Simulation summary

At the DFT-LDA level, VInBiF6 (P3) (remark: doubtful: it includes the strain energy of another functional's geometry) shows an E_f of -2.25 eV/atom.